{"formula": "hydroxylated (-111) surface of monoclinic HfO2 (2.3 terminal OH/nm², 2.3 bridging OH/nm², 2.3 H2O/nm²)", "case": "surface Hf atom (bonded to 6 O, and to F of the adsorbate; 2.0 Å below the adsorbate-free surface's top heavy atom; one of 2 alike) beside intact adsorbed MoF6, coverage 0.76 × 10¹⁴ cm⁻²", "xc": "r2SCAN on r2SCAN+rVV10 geometries", "remark": "a bond of the surface opens", "Bader charge of Hf (ground state) [e]": 2.68, "Bader charge of Hf (with the core hole, counting its charge) [e]": 2.85, "range of the initial-state Hf 4f7/2 shifts over the like atoms (highest less lowest) [eV]": 0.06}